First-principles data

Laves phase Mg2Cu3Si by RPBE -> E_ads(H) from RPBE -0.16 eV
ThCr2Si2-type LaCo2Si2 (No. 139), (001) face by RPBE -> E_ads(H) from RPBE -0.31 eV, E_ads(S) from RPBE -2.68 eV, RPBE adsorption energy of H relative to that of S 2.37 eV